interfacial diffusion of C at the Ir(111)/TaN(0001) coincidence interface with N-terminated WC-type TaN, lattices matched 16:13 by surface cells, in-plane rotation 13.9°, TaN lattice strained to fit by 2.7% and 2.7%; RPBE (remark: the same calculation in r2SCAN missed its lab check; an idealized interface); migration barrier of the interstitial C (along [-101]) 1.08 eV; migration barrier of the interstitial C (along [1-21]) 1.08 eV
C diffusion along the Σ5 twist grain boundary on the (001) plane of fcc Cu; DFT-PBEsol (remark: the same calculation in r2SCAN missed its lab check); migration barrier of the interstitial C (along [310]) 0.75 eV
diffusion of carbon in bulk tungsten; DFT (r2SCAN) (remark: this method missed its lab check); migration barrier of the interstitial C 1.61 eV
C diffusion along the coincidence interface of Ru(0001) with N-terminated WC-type TaN(0001), lattices matched 16:13 by surface cells, in-plane rotation 13.9°, TaN lattice strained to fit by 2.2% and 2.2%; RPBE (remark: the same calculation in r2SCAN missed its lab check; an idealized interface); migration barrier of the interstitial C (along [2-1-10]) 1.44 eV; migration barrier of the interstitial C (along [01-10]) 1.44 eV